Calculated properties

PBEsol on HSE06 bands + spin-orbit coupling predicts that B$_2$NP [#122] has a hole drift mobility perpendicular to the plane of strain (T = 300 K) of 108.0 cm²/(V s).

PBEsol on HSE06 bands + spin-orbit coupling predicts that ZnSiN$_2$ (zinc silicon nitride) [#160] (biaxial ε$_∥$ = -3%, (0001) plane) (remark: doubtful) has a hole drift mobility perpendicular to the plane of strain (T = 300 K) of 9.133 cm²/(V s).